With r²SCAN+rVV10 with HSE06 band edges, we obtain for an As vacancy in MgCdGe2As4 (space group I-4, #82) (in the growth environment that most promotes this defect) a formation energy in the -3 charge state with the Fermi level at the valence band maximum of 5.51 eV.
Calculations on a Ge vacancy in BGO (BGO) with hybrid DFT (HSE06) yield an E(3+/2+) - E_VBM of 1.14 eV, an E_CBM - E(3+/2+) of 3.81 eV, an E(2+/0) - E_VBM of 1.55 eV, an E_CBM - E(2+/0) of 3.41 eV, an E(0/1−) - E_VBM of 1.73 eV and an E_CBM - E(0/1−) of 3.22 eV.
With DFT (r2SCAN), we obtain for the (010) surface of Ru3Al2B2 (space group Cmmm) (ending in B over Ru) a scalar surface stress ½ Tr f (positive if tensile) of 6.3 N/m.
Calculations on a substitutional P impurity at the Si site in Y4Si2O7S3 (space group I41/amd, #141) with hybrid DFT (HSE06) yield an E(1+/1−) - E_VBM of 2.92 eV and an E_CBM - E(1+/1−) of 0.61 eV.